We ran LAK on 2H-CuO₂Y (remark: doubtful) and found that its m_h* (harmonic average over directions) is 3.903 m0. We ran vdW-DF2 on rhombohedral Ag₆AsPS₆ (R3) (P = 0.5 GPa) and found that its m_h* (harmonic average over directions) is 0.765 m0. We ran DFT-PBEsol on Cs3RbF4 (Im-3m) (remark: doubtful) and found that its m_h* (harmonic average over directions) is 1.835 m0. We ran r2SCAN+D3(BJ) on Sn2PtS6 (C2/m) (at 6 GPa) and found that its m_h* (harmonic average over directions) is 0.532 m0.